crystal, case, theory, remark, thermodynamic transition level ε(+6/+5) relative to the valence band maximum of amorphous In₂O₃ [eV], thermodynamic transition level ε(+6/0) relative to the valence band maximum of amorphous In₂O₃ [eV], thermodynamic transition level ε(+5/+4) relative to the valence band maximum of amorphous In₂O₃ [eV], thermodynamic transition level ε(+4/+3) relative to the valence band maximum of amorphous In₂O₃ [eV]
nitrogen substituting for oxygen together with added hydrogen near the amorphous HfO₂/amorphous In₂O₃ interface, 0.6 Å into the amorphous In2O3 from interface 1, DFT (r2SCAN), one site in one model; one charge is only metastable; the glass itself may hold the carrier; the passivant doesn't stay bonded at the defect; includes a wider rearrangement of the stack; an unsure charge correction; its depth differs with its charge; the same calculation in HSE06 missed its lab check, 1.61, 1.13, 1.26, 1.13